Simulation summary

| crystal | symmetry | system | theory | remark | result |
|---|---|---|---|---|---|
| Ti3GaNdPb2SrO12 | P1, no. 1 | - | DFT-HSE06 | 4f levels left out | calculated band gap 3.82 eV |
| Cu24Al7Sn | Pm-3m | (110) surface | DFT-r2SCAN | - | surface energy 1.65 J/m² |
| Pd2LiNa2(001) surface | I4/mmm, no. 139 | - | RPBE | - | adsorption energy of H by RPBE 0.04 eV; adsorption energy of CO by RPBE -0.14 eV; adsorption energy of H less that of CO by RPBE 0.18 eV |
| TiLi2GeO5 | P4/nmm, no. 129 | - | DFT-r2SCAN | - | electronic permittivity by r2SCAN 3.52 |
| GaVO4 (gallium vanadate) | P42/nmc, no. 137 | - | DFT-HSE06 | - | calculated least direct gap 4.21 eV |
| FeMgSi2N4 | Pc, no. 7 | - | DFT-r2SCAN | - | shear modulus 106 GPa; Young's modulus 271 GPa |
| BN (boron nitride) | R3m, no. 160 | - | r²SCAN+rVV10 | - | hole mass in the lightest direction 0.73 mₑ; hole mass in the heaviest direction 1.30 mₑ; distance from the holes' edge to the other spin's 0.00 eV; holes' distance to the next band at their edge 0.00 eV |
| ordered Mg0.75Zn0.25Sc2Se4 | R3m, no. 160 | - | G0W0 with spin-orbit coupling | - | calculated band gap 2.23 eV |
| SnHf2ScRb4SbO12 | P3m1, no. 156 | - | DFT-PBEsol | - | shear modulus 65 GPa; Young's modulus 168 GPa |
| Re3Nb2Ta | Cmmm, no. 65 | - | DFT-r2SCAN | - | formation energy -0.41 eV per atom |
| Fe2Mn4Nb3HfSi2 | Cm, no. 8 | - | DFT-r2SCAN | - | magnetic moment 0.01 μB per atom |
| SnPb2Ni3(0001) surface | P-3m1, no. 164 | slab: large | RPBE | relaxed again to a volume 9% larger than its try's | adsorption energy of H by RPBE 0.07 eV |
| Zn2CuNi12V | P4/mmm, no. 123 | - | DFT-r2SCAN | - | volume 10.9 Å³ per atom |
| YMn11Ge11O36B | P1, no. 1 | - | DFT-HSE06 | - | calculated band gap 2.88 eV |
| RbTaO3 (rubidium tantalate) | Pm-3m, no. 221 | - | DFT-HSE06 | - | calculated least direct gap 3.93 eV; calculated band gap with spin-orbit coupling 3.32 eV |
| Mg3AsP | P3m1, no. 156 | interstitial H | r²SCAN+rVV10, against HSE06's band edges | - | defect's donor level, below the conduction-band bottom 0.82 eV; defect's acceptor level, above the valence-band top 0.87 eV; defect's deepest level, from the nearer band edge 0.82 eV; formation energy of interstitial H⁺ at the valence-band top 0.88 eV |
| Sc23GeSe24S24 | P1, no. 1 | - | DFT-r2SCAN | - | calculated band gap 0.96 eV |
| InCdLiI3Br | Pnma, no. 62 | - | DFT-r2SCAN | - | magnetic moment 0.00 μB per atom |
| NiLu | Pm-3m, no. 221 | - | DFT-r2SCAN | - | bulk modulus 105 GPa |
| Ba4SiTeSe | I212121 | - | r²SCAN+rVV10 | - | formation energy -1.45 eV per atom |
| Al2GaZr | P4/mmm, no. 123 | - | RPA on RPBE's orbitals, for r²SCAN's lowest face | - | surface energy by the RPA 1.07 J/m² |
| Bi2MnZr4 | I4/mcm, no. 140 | neutral missing Zr atom, Zr-rich | DFT-r2SCAN | - | formation energy 2.41 eV |
| Al2MoO6 | P42/mnm | (211) surface | DFT-PBEsol | - | surface energy 0.96 J/m² |
| CuBaSi(110) surface | P213, no. 198 | - | DFT-r2SCAN | - | work function 2.00 eV |
| BeMg2PCl3 | P-3m1, no. 164 | - | SCAN | - | formation energy -1.61 eV per atom |
| Sn6Cu3Ir8Zr7Sc3Li4Sb4(11-1) surface | Cm, no. 8 | - | DFT-r2SCAN | may be polar | surface energy 1.64 J/m² |
| NiGeB2O6 | R-3, no. 148 | - | r²SCAN+U | - | volume 8.6 Å³ per atom |
| TlGa5O6H6F12 | P-1, no. 2 | - | DFT-r2SCAN | - | bulk modulus 65 GPa |
| TaNiLaCaO6 | Pc, no. 7 | - | r²SCAN+U | - | shear modulus 76 GPa; Young's modulus 198 GPa |
| VTaO3 | R3c, no. 161 | - | DFT-r2SCAN | - | density 8.43 g/cm³; energy above competing phases 121 meV/atom; cohesive energy 6.80 eV/atom; states at Fermi level 0.08 per eV per atom |
| RhCoMnSb | F-43m, no. 216 | - | DFT-r2SCAN | - | calculated band gap 0.00 eV |
| V17SiO45 | Cm, no. 8 | - | r²SCAN+U | - | volume 12.4 Å³ per atom |